compound	space group	system	theory	result
olivine-type NaTmGeO₄	-	-	Boltzmann equation in r2SCAN	fraction of the phonon thermal conductivity carried by interband tunneling at room temperature (r2SCAN BTE) 5.58 %; lattice thermal conductivity anisotropy ratio κ_max/κ_min at room temperature (BTE, r2SCAN) 1.53; 300 K lattice thermal conductivity (LTC) in the lowest-κ direction from r2SCAN Boltzmann transport calculations 4.22 W/mK; r2SCAN Boltzmann-equation mean phonon linewidth relative to frequency at room temperature 1.98 %; directionally averaged lattice contribution to the thermal conductivity at room temperature (DFT, r2SCAN) 5.16 W/mK
Ca₃In₂As₄	Pnnm, orthorhombic	-	r2SCAN+rVV10	average volume per atom 25.4 Å³/atom
Mg2PtSi2	C2/m	(001) surface	r²SCAN	work function Φ 4.38 eV
Ti₃WC₄	R3̄m, rhombohedral	-	the Boltzmann equation for a metal (on r2SCAN's electron-phonon coupling, with PBEsol's spin-orbit correction)	electron MFP at room temperature 5.7 nm; phonon-limited electrical resistivity at room temperature 35.86 μΩ-cm; 300 K resistivity of 8-nm-wide square nanowires from r2SCAN, corrected for spin-orbit interaction where applicable 55.0 μΩ-cm; Drude relaxation time at room temperature (r2SCAN, with any spin-orbit correction) 7.3 fs; maximum-to-minimum directional resistivity ratio from r2SCAN with any spin-orbit coupling correction 1.20; r2SCAN electron-phonon resistivity at room temperature in the lowest-resistivity direction, including any SOC correction 31.84 μΩ-cm
In5SnAs3Te	P1	(013) surface	r2SCAN+rVV10	γ_surf 0.62 J/m^2
CuGa₃P₂Se₂	Fmm2, orthorhombic	-	r²SCAN	ΔEf -0.52 eV/atom
(001)-oriented KSrCu₂Te₄ surface	I4mm, tetragonal	-	r2SCAN+rVV10	γ_surf 0.46 J/m^2
(101̄0)-oriented TiCrAs₂ surface	P3̄m1, trigonal	-	r²SCAN	work function Φ 5.04 eV
Ti2AlB2	P-6m2	-	r²SCAN	net magnetic moment μ 0.00 μB per atom
(202̄5)-oriented Y₂Ir₃Si surface	R3̄m, rhombohedral	-	r²SCAN	work function Φ 3.58 eV
ZnInGaSe4	I-4	-	r2SCANh	ΔEf -0.80 eV/atom
Gd2MgO4	Pnma	-	HSE06, on the structure from r2SCAN, of the electrons alone, at long wavelengths	optical anisotropy Δn 0.095; refractive index 1.969
Ag₂TiO₃	C2/c, monoclinic	-	r2SCAN+rVV10	net magnetic moment μ 0.00 μB per atom
ordered Mg₀.₇₅Cd₀.₂₅Te	P4̄3m, cubic	-	r2SCAN+rVV10	ρ 4.29 g/cm^3; E_hull (compound itself excluded from the hull) 2 meV/atom; cohesive energy 3.00 eV/atom
ordered Mg₀.₅Hg₀.₅SiAs₂	I4̄, tetragonal	temperature: 300, grain: 50, mass of: Hg, mass: 24.3	Boltzmann equation in r2SCAN, with Hg's mass set to 24.3	mean LTC at room temperature and 50 nm grain size from BTE calculations with the r2SCAN meta-GGA after changing one element's atomic mass 3.56 W/mK
Ca₃PdAu	P2₁/c, monoclinic	-	r²SCAN	ΔEf -0.66 eV/atom